TaNbN2 (Imm2) by PET-OMAD-S (machine-learned potential) -> lowest ω_opt(Γ) (< 0 if imaginary) 167.7 1/cm
delafossite AgCrO2 (R-3m) by DFT-PBEsol -> lowest ω_opt(Γ) (< 0 if imaginary) -32.95 1/cm
AgPt2ScO4 (Immm) by MACE-MPA-0 (machine-learned potential) (remark: doubtful: it relaxed to a cell whose proportions differ from the given one's by over 8%) -> lowest ω_opt(Γ) (< 0 if imaginary) -117.3 1/cm
In2ScLaO6 (P-6m2) by DFT-PBE -> lowest ω_opt(Γ) (< 0 if imaginary) -215.6 1/cm